Calculated properties

According to PBEsol on HSE06 geometries, a Si dangling bond (backed by three Si, a centre of the Pb family) (charge -1; 1.2 Å into the Si from the interface; nearest its centre are Si at 0.0 Å, Si at 2.3 Å and Si at 2.3 Å) in a stack of (001)Si/SiO2 structure (model no. 2) (remark: atoms' shifts narrowly missed their lab check; one small model of the interface) has an initial-state O 1s core-electron binding energy shift (ΔCEBE) induced by the defect on one atom lying 3.9 Å from its centre, the lower in value of 2 classes at that radius of -0.36 eV, a defect-induced O 1s core-level binding energy shift (initial-state approximation, single atom at 3.9 Å from the defect centre, higher-valued of 2 groups there) of -0.29 eV and an initial-state Si 2p binding energy shift due to the defect, for a single atom 4.0 Å from the defect centre of -0.38 eV.
According to PBEsol on HSE06 geometries, an O dangling bond (backed by one Si) (charge -1; 3.4 Å into the amorphous SiO2 from the interface at the Si face (0001) of 4H-SiC; nearest its centre are O at 0.0 Å, Si at 1.5 Å and O at 2.7 Å) in a stack of SiO2/4H-SiC stack with (0001) and (000-1) interfaces (remark: atoms' shifts narrowly missed their lab check; one small model of the interface) has an initial-state O 1s binding energy shift due to the defect, for a single atom 0.0 Å from the defect centre of -3.68 eV, an initial-state Si 2p binding energy shift due to the defect, for a single atom 1.5 Å from the defect centre of -2.23 eV, a defect-induced initial-state O 1s binding-energy shift averaged over 2 atoms 2.7 Å from the defect center (lower-valued of 2 site types at that distance) of -1.29 eV, a defect-induced O 1s core-level binding energy shift (initial-state approximation, single atom at 2.7 Å from the defect centre, higher-valued of 2 groups there) of -1.21 eV, an initial-state O 1s core-electron binding energy shift (ΔCEBE) induced by the defect on one atom lying 2.8 Å from its centre, the lower in value of 2 classes at that radius of -1.05 eV and a defect-induced O 1s core-level binding energy shift (initial-state approximation, single atom at 2.8 Å from the defect centre, higher-valued of 2 groups there) of -0.79 eV.